Computed values

crystal, space group, case, functional, remark, result
melt-quenched amorphous InGaZnO4 (quench rate 270 K/ps), -, "Zn atom (neighbours O at 1.92, 1.92, 1.95 and 2.11 Å; H at 1.70 Å; nearest metal Ga at 2.74 Å; 1.7 Å from the defect) at interstitial H (charge 0; as H on metal; nearest metals Zn at 1.7 Å, Ga at 2.4 Å, Zn at 2.5 Å, Ga at 2.8 Å and In at 3.0 Å)", LAK on r2SCAN geometries, a learned potential made the glass; the structure isn't a minimum in HSE06; the isotropic part lacks core polarization; this form is never the stable one in HSE06, zinc-67 isotropic hyperfine constant -52.4 MHz; ⁶⁷Zn HFC tensor principal value of least magnitude -36.5 MHz; intermediate-magnitude ⁶⁷Zn A-tensor principal component -47.7 MHz; principal value of A(⁶⁷Zn) with the largest magnitude -72.9 MHz
amorphous Ga-Zn oxide (Ga:Zn = 2:1), -, "Zn atom (bonded to 4 O; 3.61 Å from the defect) at an O vacancy holding one H (charge +1; as H on metal; the missing O was bonded to 3 Ga; nearest metals Ga at 1.9 Å, Ga at 2.4 Å, Ga at 2.6 Å, Ga at 3.0 Å and Zn at 3.3 Å)", r2SCAN, such values missed their lab check; a learned potential made the glass; includes a lasting rearrangement of the glass, ⁶⁷Zn quadrupolar coupling constant C_Q -34.1 MHz; quadrupolar asymmetry 0.70
Fe-substituted wurtzite GaN (8.33% cation-site substitution), -, "zero stress, one Ga44Fe4N48 special quasirandom structure (SQS)", r2SCAN+rVV10, -, average QTAIM atomic charge of Ga 1.67 e; average QTAIM atomic charge of Fe 1.54 e; average QTAIM atomic charge of N -1.66 e
Co(CH3N(CH2)CH2CH2N(CH3)CH3)Cl2 adsorbed on Si-terminated CoSi2(111), -, -, rev-vdW-DF2, -, internal C-N bond length of the adsorbate 1.48 Å; C-C bond length of the adsorbed species 1.51 Å; max. Co-Cl bond length (adsorbate) 2.46 Å
amorphous SiO2 film surface with an areal OH density of 4.1/nm², -, "MoCl5 adsorbed on a full inhibitor layer of 1,3-dimethylimidazol-2-ylidene (bound by IMe + H* → C5H9N2*; 0.7 per nm²), surface cell area 1.45 nm², p = 10 Pa", transition-state theory on r2SCAN+rVV10, not checked against measurements; one patch of a glass that a learned potential made; the slab has a lower form; with estimated vibrations, "log10 of the equilibrium fractional coverage by the intact molecule at 400 °C, ignoring reactions 0.0"
gaseous SnEt4, -, name: tetraethyltin, binary-encounter-Bethe (BEB) theory on Hartree-Fock orbitals with an ωB97M-V threshold, not checked against measurements, total cross section for ionization by electron impact at 70 eV 27.1 Å²; total cross section for ionization by electron impact at 100 eV 26.0 Å²; total cross section for ionization by electron impact at 200 eV 20.2 Å²; total cross section for ionization by electron impact at 500 eV 11.6 Å²; total cross section for ionization by electron impact at 1000 eV 6.97 Å²
a-InGaZnO (In:Ga:Zn = 2:3:1), -, "O atom (bonded to 3 Ga; 2.45 Å from the defect) at interstitial H (charge +1; as a hydroxyl; nearest metals Ga at 2.4 Å, Ga at 2.7 Å, In at 2.7 Å, Zn at 2.8 Å and Ga at 2.9 Å)", HSE06 on r2SCAN geometries, such values missed their lab check; a learned potential made the glass, NQCC C_Q for ¹⁷O 5.49 MHz
4H-silicon carbide, -, "Ti_{i} defect, 4H polytype, charge 0, spin 1, about Cs symmetry, nucleus: Ti with 6 C at 2.13 to 2.36 Å and 6 Si at 2.20 to 2.46 Å, part of the defect and with the most spin", HSE06, "transition-metal guests' couplings missed their lab check; the ground state is unsure; the orbital term is left out, and may be large", ⁴⁷Ti anisotropic hyperfine coupling b (A∥ = a + 2b) -2.90 MHz
Si (silicon), -, "(Au_{Si} + C_{Si}) complex, charge -1, spin 1, about C3v symmetry, nucleus: C with 3 Si at 1.92 Å and 1 Au at 2.26 Å, part of the defect, 2.26 Å from the atom with the most spin", HSE06, -, A(¹³C) principal value (smallest in magnitude) -4.08 MHz; intermediate-magnitude principal value of the ¹³C hyperfine tensor -4.08 MHz; A(¹³C) principal value (largest in magnitude) -8.08 MHz; core-polarization contribution to the ¹³C isotropic hyperfine coupling constant -0.68 MHz
O vacancy near the o-Hf0.5Zr0.5O2(100)/a-SiO2 interface, -, "0.3 Å into the orthorhombic Hf0.5Zr0.5O2 from interface 2, at a site bonded to 1 Hf + 1 Si + 1 Zr", HSE06, one site in one model, total spin moment in charge state -2 0.00 μ_B; min. Si-Hf distance across vacancy (charge state -2) 2.68 Å
F_O in amorphous In-Ga-Zn-O (In:Ga:Zn = 5:1:3), -, "O site with Zn–O = 2.06 Å and In–O = 2.09, 2.12, 2.46 Å before defect formation", HSE06, a learned potential made the glass; not checked against measurements; one site in one model, "V_O filling energy per ½F2 (charge 0 vacant, +1 occupied, εF at the CBM, negative if energy is released) -4.52 eV"
GaN (gallium nitride), -, "Cr_{Ga} defect, M_tot = 2 μ_B at q = +1, M_tot = 3 μ_B at q = 0", HISS, such values missed their lab check, free-to-bound emission linewidth at 0 K (electron capture in charge state +1) 0.57 eV; full width at half maximum of the emission band at 0 K for hole capture at charge 0 0.52 eV
thermal atomic layer deposition of Ru on Ru(0001) using Ru(EtCp)2 and NH3, -, "doses: 10 Pa for 2 s then 100 Pa for 10 s, with 5 s purges", a mean-field microkinetic model on rev-vdW-DF2 (worse than guessing on published processes), "this model missed its lab check; the model has no sink for the precursor's carbon, so any that stays limits growth; no growth of Ru, with solid C favoured; that may be false, as this functional puts deposition too far uphill", net Ru GPC at 100 °C 0.00 atoms/nm²; net Ru GPC at 200 °C 0.00 atoms/nm²; net Ru GPC at 300 °C 0.00 atoms/nm²
clean α-Al2O3(0001) surface, -, "F atom (in F4Mo; bonded to Mo, and to Al of the surface) of reacted MoF6 (split into F4Mo (on Al and O) and 2 × F (on Al)), areal coverage of 0.73 per square nanometer", r2SCAN ΔSCF on r2SCAN+rVV10 geometries, "its lab check passed, but had no case like this; other products may be lower", F 1s core-electron binding energy (CEBE) from the adsorbate-free substrate's vacuum level on a scale anchored to one measured line 691.08 eV
In_Si defect in the topmost plane of the Si-terminated (011) surface of IrSi, -, axis convention b < a < c, RPBE on rescaled rev-vdW-DF2 geometries, "the same calculation in rev-vdW-DF2 missed its lab check on pure metals; reference state: a whole plane shifted sideways, so it may depend on the slab's size", "impurity segregation energy, E(this site) − E(same site type 4.5 Å deep) -1.42 eV"
[CoF3(OH)(H2O)2]- (solvent: water), -, "octahedral coordination, spin singlet", B3LYP-D4/C-PCM with no outer waters, a species may have a lower form, largest harmonic wavenumber 3791 cm⁻¹
the gas-phase abstraction BBr3 + SiH3 → BBr2 + SiH3Br, -, -, transition-state theory with Eckart tunneling on CCSD(T)//ωB97X-D3(BJ), "this method's rates of abstraction were about tenfold off measurements; its basis overbinds saddles with such heavy atoms, so the barrier is probably too low", log₁₀[k∞(100 °C)/(cm³ molec⁻¹ s⁻¹)] -18.4; log₁₀[k∞(200 °C)/(cm³ molec⁻¹ s⁻¹)] -17.3; log₁₀[k∞(300 °C)/(cm³ molec⁻¹ s⁻¹)] -16.7; log₁₀[k∞(400 °C)/(cm³ molec⁻¹ s⁻¹)] -16.2
"HfO2:Be (Pca2₁, 3.12% cation-site substitution, 1.56% of O sites vacant for charge balance)", -, "film orientation (001), biaxial strain -2%, alloy model: one Hf31BeO63 SQS, domain state: single, tensor axes: 1 = long axis, 3 = P direction from the fluorite reference", PBEsol, not checked against measurements, stiffness tensor element c44 87 GPa; stiffness tensor element c55 91 GPa; stiffness tensor element c66 136 GPa
gas-phase dissociative electron attachment e⁻ + IrMeCl → IrCl⁻ + CH3, -, -, PBE0-D3(BJ)//ωB97X-D3(BJ), not checked against measurements; a ground state's spin is unsure, "Eth (thermochemical, 0 K) 0.84 eV"
Lu1 Ni1 Sn1, "Pnma, no. 62", "geometry optimized at the r²SCAN level, axis convention b < a < c", r2SCAN + spin-orbit coupling + Boltzmann transport with a constant mean free path, not checked against measurements, "transverse orbital magnetoresistance ratio averaged over three axes for field times mean free path of 100 T nm 3.1 %; transverse orbital magnetoresistance ratio averaged over three axes for field times mean free path of 1000 T nm 60 %; longitudinal orbital magnetoresistance Δρ/ρ at Bℓ = 100 T nm, averaged over three axes 1.3 %; longitudinal orbital magnetoresistance Δρ/ρ at Bℓ = 1000 T nm, averaged over three axes 21 %"
Sc3MgRu2, P4/mmm, -, r2SCAN, not checked against measurements, "(ħω_p,a)² 21.2 eV²; squared Drude plasma frequency (ħω_p)² along c 25.3 eV²"
bilayer of a-HfO2 on top of a-In2O3, -, In atom (bonded to 6 O at 2.09 to 2.38 Å; 5.1 Å into the amorphous In2O3 from the interface) in a stack, r2SCAN ΔSCF on HSE06 geometries, atoms' shifts narrowly missed their lab check; one small model of the interface, In 3d XPS peak shift towards higher binding energy from the average position inside the amorphous In2O3 -0.29 eV
a-InGaZnO (In:Ga:Zn = 1:1:2), -, "Zn atom (bonded to 4 O; 3.61 Å from the defect) at interstitial H (charge +1; as a hydroxyl; nearest metals Ga at 2.3 Å, Zn at 2.4 Å, Zn at 2.5 Å, Zn at 2.6 Å and In at 3.1 Å)", HSE06 on r2SCAN geometries, such values missed their lab check; a learned potential made the glass, ⁶⁷Zn quadrupolar coupling constant C_Q 15.9 MHz
C in place of one Mo atom 2.4 Å below the Si-terminated Mo3Si(110) surface, -, -, RPBE on rescaled rev-vdW-DF2 geometries, the same calculation in rev-vdW-DF2 missed its lab check on pure metals; a host atom moved far off its site, "ΔE for host + CH4(g) → host with C in place of one Mo + 2 H2(g) + Mo(s) 4.32 eV; impurity segregation energy, E(this site) − E(same site type 4.1 Å deep) -0.15 eV"
rhombohedral aluminum fluoride, -, Mo_{Al} defect, DD-RSH-CAM, -, minimum Mo–F interatomic distance in charge state 0 1.98 Å; off-center displacement of Mo (charge state 0) 0.01 Å; minimum Mo–F interatomic distance in charge state -1 2.06 Å; off-center displacement of Mo (charge state -1) 0.01 Å
gas-phase reaction Mo(NtBu)2(Me-amd)2 + NH3 → Mo(NtBu)2(NH2)(Me-amd) + HMe-amd, -, "Me-amd: N,N'-dimethylacetamidinato", ωB97M-V, not checked against measurements; the saddle lies below the separated products; the barrier from the reactants' complex may be much higher, "enthalpy of activation at 298 K (one step, relative to separated reactants) 23.9 kJ/mol; ΔG^‡ at 298 K, 1 bar for one step, referenced to isolated reactants 80 kJ/mol; ΔG^‡ at 500 K, 1 bar for one step, referenced to isolated reactants 116 kJ/mol; ΔG^‡ at 700 K, 1 bar for one step, referenced to isolated reactants 151 kJ/mol; entropy of activation at 298 K and 1 bar (elementary step, from separated reactants) -187 J/(mol K)"
"freestanding (001)-oriented Hf0.5Zr0.5O2 thin film 6 cation layers thick, cut from the ferroelectric orthorhombic Pca2_1 phase", -, "c as the polar axis, Hf and Zr alternating plane by plane, 1 by 2 supercell of area 53 Å² with 1 O²⁻ shifted to its positive face from its negative face", PBEsol on r2SCAN+rVV10 geometries, not checked against measurements, total energy of the corresponding bulk phase relative to the bulk m-phase (P21/c) 55.8 meV per cation
tetragonal P42/nmc ZrO2 co-doped with Sc on 3.12% of cation sites and Cl on 1.56% of anion sites, -, "zero stress, one Zr31ScO63Cl special quasirandom structure (SQS)", HSE06, "not checked against measurements; the tetragonal cell is distorted, and is tetragonal only on average", mean electronic dielectric constant 4.62
the (103)[010] symmetric tilt grain boundary in β-Sn, -, -, r2SCAN, this method missed its lab check; r2SCAN puts another bulk phase lower; may depend on the cell's size; sensitive to the k-points, excess energy of the grain boundary per unit area 0.193 J m⁻²; grain-boundary free volume per unit area 0.41 Å
amorphous Ga-Zn mixed oxide with a molar Ga-to-Zn ratio of 1:2, -, "O atom (bonded to 3 Ga and 1 Zn; 3.80 Å from the defect) at interstitial H (charge +1; as a hydroxyl; nearest metals Ga at 2.4 Å, Zn at 2.5 Å, Zn at 2.5 Å, Zn at 2.6 Å and Zn at 2.8 Å)", HSE06 on r2SCAN geometries, such values missed their lab check; a learned potential made the glass; includes a lasting rearrangement of the glass, NQCC C_Q for ¹⁷O 2.09 MHz
bimolecular gas-phase exchange SiF4 + Al(C2H5)3 → SiF3CH2CH3 + Al(C2H5)2F, -, -, PBE0-D3(BJ)//ωB97X-D3(BJ), not checked against measurements, activation enthalpy ΔH‡ at 298 K for the singlet pathway from isolated reactants 25.8 kJ/mol
"fluorinated m-HfO2(-111), F areal density 18.3 × 10¹⁴ cm⁻²", -, "ligand transfer F* + Sn(acac)2 → acac* + SnF(acac), which hands acac to a top Hf atom (originally bonded to 5 F and 3 O), lateral cell area of 1.31 nm²", r2SCAN+rVV10, "the starting site has a lower form; the surface is metastable, as it has a lower form", "zero-point energy contribution to the adsorption energy prior to reaction -0.01 eV; zero-point vibrational energy correction to the overall reaction energy, separated reactants to separated products 0.00 eV"